* an isolated pair of neutral K and Ru atoms, lowest electronic state found, classical scattering by the repulsive part of the potential, by centre-of-mass energy: scalar-relativistic PBE0 (remark: not checked against measurements) momentum-transfer cross section (at 100 eV) 3.86 Å², momentum-transfer cross section (at 300 eV) 2.40 Å², momentum-transfer cross section (at 1000 eV) 1.30 Å², momentum-transfer cross section (at 3000 eV) 0.638 Å²
* encounter complex of AlH(CH3)2 and SiCl2 preceding the gas-phase insertion that yields Al(SiHCl2)(CH3)2, singlet: r2SCAN-D4//ωB97X-D3(BJ) (remark: not checked against measurements) enthalpy at 298 K relative to the separated reactants -80.3 kJ/mol
* GaInO4Zn [R3m], Nb on the Ga site (NbGa), ordered model, charge +2, no free-carrier scattering, 1e20 defects/cm³, averaged over directions: r2SCAN + T-matrix and Boltzmann transport (remark: this method missed its lab check on dopants that give free carriers; the defect's scattering is probably a little low; the real, disordered material conducts heat much less well) lattice thermal conductivity at 300 K (free paths limited by boundaries to 20 nm) 5.11 W/(m K), lattice thermal conductivity at 300 K (free paths limited by boundaries to 100 nm) 8.99 W/(m K), lattice thermal conductivity at 300 K (free paths limited by boundaries to 1000 nm) 15.4 W/(m K)
* gas-phase dissociative electron attachment e⁻ + HfCl3(NHMe) → HfCl2(NHMe) + Cl⁻: B2GP-PLYP-D3(BJ)//ωB97X-D3(BJ) (remark: not checked against measurements) thermochemical threshold energy at 0 K 1.83 eV
* gaseous HfH(NMe2)3, name: tris(dimethylamido)hydridohafnium: ωB97X-D3(BJ) Hirshfeld charge on the Hf atom 0.61 e, Hirshfeld charge on the lone H on the central Hf -0.22 e, Hirshfeld charge on each dimethylamido ligand -0.13 e
* fluorine-modified NiSi(010) (initially bare, 0.9 adsorbed F/nm², Pnma indexing with b as the smallest lattice constant), 1.13 nm² cell: r2SCAN+rVV10 (remark: a rebuilt layer, which a real surface needn't reach; from a provisional projection; the starting surface has a lower form) mean ICOHP of the intact back bonds to Ni before the modification (surface Si bonded to 1 F of the added atoms) -1.83 eV, mean ICOHP of the intact back bonds to Ni after the modification (surface Si bonded to 1 F of the added atoms) -2.16 eV
* aqueous reaction of OH⁻ with the borosilicate glass model cluster Si(OH)3-OB(OH)3⁻ to break the Si-O bond, 3 further explicit waters, etchant at 1 mol/L, associative path: LC-ωPBE-D3(BJ)/SMD//B3LYP-D4 (remark: this method missed its lab check; continuum solvation is poor at so high a charge) Gibbs energy barrier at 25 °C (largest rise from the reactants or any minimum reached first) 69.6 kJ/mol, log10 of the Eyring rate per bond in s⁻¹ (25 °C, 1 mol/L of etchant) 0.6
* Ni5Al3 [Cmmm], Al vacancy, with the a axis shorter than b: DFT-r2SCAN (remark: this method missed its lab check on diffusion in compounds) effective formation energy (stoichiometric crystal at 300 °C) 1.53 eV
* bare C54-TiSi2(001), surface Ti atom (bonded to H and 8 Si, and to C and Ru of the adsorbate; level with the adsorbate-free surface's top heavy atom; one of 2 alike) beside intact adsorbed RuCp2, coverage 0.64 per nm²: r2SCAN ΔSCF on r2SCAN+rVV10 geometries (remark: its lab check passed, but had no case like this; the thin slab distorts; the surface is metastable, as it has a lower form; partly dissociated, with a bond stretched by over 18%; its calibration, in a metal, may not carry over) core-level Ti 2p3/2 binding energy (from the Fermi level, calibrated to one measured line) 453.88 eV
* a-SiO2 (4.1 OH/nm²), H2O adsorbed on a full inhibitor layer of butylphosphonic acid (bound by BuPO3H2 + OH* → PC4H10O3* + H2O; 3.4 per nm²), 1.45 nm² cell: transition-state theory on optB88-vdW//r2SCAN+rVV10 (remark: r2SCAN+rVV10 missed its lab check on layers' densities and losses; one patch of a glass that a learned potential made; the slab has a lower form) Arrhenius activation energy of molecular desorption (250 °C) 0.83 eV, log10 of the rate constant of molecular desorption in s⁻¹ (150 °C) 6.2, log10 of the rate constant of molecular desorption in s⁻¹ (250 °C) 8.1, log10 of the rate constant of molecular desorption in s⁻¹ (350 °C) 9.4, log10 of the rate constant of molecular desorption in s⁻¹ (450 °C) 10.3
* Al3Y [P6_3/mmc], Y-site vacancy (VY): r2SCAN + transition-state theory with r2SCAN vibrations (remark: this method missed its lab check on diffusion in compounds; a lower path may exist; an unusually large prefactor, for which the harmonic approximation is untested) log10 of the defect's own diffusion coefficient in cm²/s at 300 °C (along c) -31.5
* alpha-Al2O3 [R-3c], Bi on Al's site, in its lowest form at each charge: DD-r2SCAN (remark: not checked against measurements) relaxation volume (charge 0) 16.4 Å³, slope of the formation energy with tensile biaxial strain in the (001) plane (charge 0) -585 meV/%, slope of the formation energy with tensile strain under uniaxial stress along [100] (charge 0) -206 meV/%
* bare Cu(111), tetrakis(dimethylamido)hafnium adsorbed on a full inhibitor layer of methanethiol (bound by MeSH → CH3S* + ½ H2; 6.1 per nm²), 1.48 nm² cell: r2SCAN+rVV10 (remark: not checked against measurements) molecular adsorption energy (negative if bound) -0.67 eV
* the reaction Rh(acac)(cod)* → Rh(cod)* + acac* on Rh(111) precovered with 1.3 acac per nm², 1.57 nm² cell, acac: acetylacetonate, cod: 1,5-cyclooctadiene: rev-vdW-DF2 (remark: this method missed its lab check on clean surfaces' barriers; the clean surface's value is doubtful) energy of the transition state less that on the clean surface, both relative to the gas 0.35 eV
* SiO2 film on the Si(001) substrate in model 3, Si atom (bonded to 4 Si at 2.35 to 2.39 Å; 2.3 Å from the defect's centre; 3.3 Å into the Si from the interface) at a Si vacancy (charge -1; spin moment 1 μB; 4.8 Å into the Si from the interface) in a stack: PBEsol ΔSCF on HSE06 geometries (remark: atoms' shifts narrowly missed their lab check; one small model of the interface; the mean of any spin-split line; atoms move off their sites; the frozen core made Si's shifts 12% too large in test molecules) core-level Si 2p binding-energy shift (relative to the same atom without the defect) -0.42 eV
* polar orthorhombic Hf0.5Zr0.5O2 (space group 29) with cation-site Sc at 6.25% and compensating O vacancies on 1.56% of the O sublattice, (111) film at 0% biaxial strain, one quasi-random Hf15Zr15Sc2O63 cell, single domain, axis 1 the long one and 3 along the polarization as counted from fluorite: DFT (LDA) (remark: not checked against measurements) piezoelectric constant e33 -1.35 C/m², piezoelectric constant e31 -0.93 C/m², piezoelectric constant e32 -1.39 C/m², piezoelectric constant e15 -0.12 C/m², piezoelectric constant e24 0.75 C/m²